According to PBEsol on HSE06 geometries, a Si atom occupying a La lattice site next to an Y atom occupying a La lattice site (SiLa–YLa) in A-type La2O3 (charge 0, spin 1/2, about Cs symmetry, nucleus: La with 7 O at 2.39 to 2.88 Å, 3.69 Å from the atom with the most spin, mean of 2 alike) (remark: this charge is never the stable one) has an atomic spin population (Voronoi partitioning) of 0.111 electrons. According to ωB97X-D3(BJ), gaseous YCl2(OSiMe3) (name: dichloro(trimethylsiloxo)yttrium) has a zero-point vibrational energy (ZPVE) of 3.197 eV. According to rev-vdW-DF2//r2SCAN+rVV10, hydroxylated α-Al2O3(1-102), with 4.1 terminal OH and 4.1 bridging OH per nm², after replacing 5.8 OH per nm² by Cl (1.22 nm² cell) (remark: a rebuilt layer, which a real surface needn't reach; the starting surface has a lower form) has a change in the vacuum level from the unmodified surface, with potentials aligned deep in the slab of 1.54 eV. According to r2SCAN+rVV10, the band of the bend of OH bonded to Si (mixed with the Si-O stretch of OH bonded to Si; motion of the slab's own bonds; 5 modes per cell) at the reacting site after the step O-SiMe3* + BCl3 → O-BCl2* + SiMe3Cl (earlier: SiMe3(NMe2) binds at O-H and loses NMe2 as HNMe2) on α-cristobalite SiO2(101) slab bearing 4.9 single silanols (≡Si-OH) per square nanometer of surface (1.6 nm² cell) (remark: the product may have lower forms) has a share of the assigned vibration in the band of 52 %. According to RPBE, N at a vacancy of Ni near Ni on Al's site in Ni2Al3 [No. 164] (replacing one 1a Al atom) (remark: not checked against measurements) has a formation energy relative to that of off-center N on Al's site, at the 1a Al site of -0.81 eV. According to a mean-field microkinetic model on rev-vdW-DF2 (worse than guessing on published processes), thermal ALD of RuAl on Al/Ru-terminated RuAl(110) from Ru(acac)2(CO)2, then Al(CH3CH(CH2)CH3)3 (doses: 10 Pa for 2 s then 100 Pa for 10 s, with 5 s purges, acac: acetylacetonate) (remark: this model missed its lab check; the model has no sink for the precursor's carbon, so any that stays limits growth; the cycles deposit an excess of the co-reactant's metal, with solid C favoured; not yet steady) has a net growth per cycle (GPC) of Al at 300 °C of 1.3 atoms/nm² and a net growth per cycle (GPC) of Ru at 300 °C of 0.00 atoms/nm². According to HSE, a Ti atom occupying a Zr lattice site next to an O self-interstitial (Ti_Zr–O_i) in monoclinic ZrO2 [No. 14] (in its lowest form at each charge) (remark: not checked against measurements) has a variation in defect formation energy with Fermi level at the top of the valence band, charge state -2, isotropic volume change of -1.5% of -47 meV, a variation in defect formation energy with Fermi level at the top of the valence band, charge state -2, isotropic volume change of +1.5% of 76 meV, a formation energy at -2% (001) biaxial strain relative to the unstrained crystal, charge state -2, Fermi level at the valence band maximum of -35 meV, a formation energy at +2% (001) biaxial strain relative to the unstrained crystal, charge state -2, Fermi level at the valence band maximum of 118 meV, a strain-induced shift in formation energy for charge state q = -2 with EF at the valence band maximum, uniaxial stress along [100], ε = -1% of -39 meV and a strain-induced shift in formation energy for charge state q = -2 with EF at the valence band maximum, uniaxial stress along [100], ε = +1% of 52 meV. According to r²SCAN, an O atom (bonded to 2 In and 1 Zn; 2.28 Å from the defect) at an O vacancy with one H 4.6 Å away (charge +1; as H on metal; the missing O was bonded to 1 In and 3 Zn; the metals nearest to the vacant site are Zn at 1.9 Å, Zn at 2.3 Å, In at 2.6 Å, Zn at 2.9 Å and Ga at 3.2 Å) in melt-quenched amorphous InGaZnO4 (quench rate 270 K/ps) (remark: not checked against measurements; a learned potential made the glass; includes a lasting rearrangement of the glass; without the cell's charged background, about 0.2 eV higher per unit of positive charge; with the core hole its sign may differ) has an O 1s binding energy shift in the initial-state approximation, relative to the O mean in the pristine film of -0.06 eV and a ΔEB(O 1s, initial state) with respect to the same site in the defect-free cell of 0.43 eV. At the r2SCAN + T-matrix and Boltzmann transport level, a C atom occupying an O lattice site (CO) in ZnO (charge +4, C relaxed off the site, like an interstitial beside a vacancy, no free-carrier scattering, 1e20 defects/cm³) (remark: this method missed its lab check on dopants that give free carriers; the defect's scattering is probably a little low; the longest shear waves are probably too slow; rough, as an atom is too loosely held to be harmonic) shows a mean phonon scattering rate at 0.5 THz due solely to defect-induced IFC changes of 52 ns⁻¹ and a mean phonon scattering rate at 1 THz due solely to defect-induced IFC changes of 230 ns⁻¹. At the r²SCAN level, an H atom (of a hydroxyl; nearest O at 0.993 and 2.90 Å; its O has Zn at 2.03 Å (which has 4 O), Zn at 2.07 Å (5 O), Zn at 2.24 Å (4 O)) at interstitial H (charge -1; as a hydroxyl; nearest metals Zn at 2.2 Å, Zn at 2.3 Å, Zn at 2.3 Å, Zn at 2.4 Å and Zn at 2.5 Å) in amorphous gallium zinc oxide with an atomic Ga:Zn ratio of 1:5 (remark: such values missed their lab check, which had only other elements; a learned potential made the glass; it may ionize in a larger cell; metals trap two of the electrons, and in HSE06 such forms are almost never as stable as charge +1) shows an electric quadrupole coupling constant C_Q of the ²H nucleus of 0.223 MHz and an EFG tensor asymmetry of 0.06. According to HISS, phosphorus substituting for carbon with added hydrogen close to the interface of SiO2 with the (0001) and (000-1) faces of 4H-SiC (3.8 Å into the 4H-SiC from interface 1, the Si face, (0001), of 4H-SiC against SiO2) (remark: one site in one model; not checked against measurements) has an energy gain on capture of a free H atom (positive if bound) without change of the charge state +1 of -0.63 eV. At the optB88-vdW on rev-vdW-DF2 geometries level, an ordered monolayer of the phosphonic acid C12H27O3P (R-PO(OH)2 → RPO3* + H2, R = dodecyl) on clean Rh(111) (4.02 molecules per nm², 1 per cell) (remark: not checked against measurements; noisy by about 0.05 eV) shows a Φ_bare of 5.46 eV. According to rev-vdW-DF2, the reaction SiH3Cl* → SiH3* + Cl* on Si-terminated CoSi2(111) precovered with 1.8 PF3 per nm² (1.12 nm² cell) (remark: not checked against measurements) has a ΔE_rxn (species adsorbed separately) of -0.61 eV. According to r²SCAN, an O atom (bonded to 3 In and 1 Zn; 2.76 Å from the defect) at an O vacancy (charge +2; the missing O was bonded to 2 In and 2 Zn; nearest metals In at 2.2 Å, Zn at 2.3 Å, Zn at 2.5 Å, In at 2.7 Å and Zn at 2.9 Å) in amorphous indium zinc oxide with an atomic In:Zn ratio of 1:1 (remark: such values missed their lab check; a learned potential made the glass; includes a lasting rearrangement of the glass) has a ¹⁷O QCC (C_Q) of -4.02 MHz and an EFG tensor asymmetry of 0.40. At the ωB97X-D3(BJ) level, gaseous RuCp(OH) shows a molecular dipole moment of 1.73 D. According to DD-PBE0 on HSE06 geometries, a Ca atom occupying a Ga lattice site next to a N atom occupying an O lattice site (CaGa–NO) in monoclinic Ga2O3 (charge +3, spin 1/2, on the O site with 3 Ga at a mean 1.91 Å and the Ga site with 6 O at a mean 2.00 Å, about C1 symmetry, nucleus: Ga with 5 O at 1.84 to 2.15 Å, 2.72 Å from the atom with the most spin) has a ⁶⁹Ga quadrupolar coupling constant CQ of 37.0 MHz and an atomic spin population (Voronoi partitioning) of 0.005 electrons.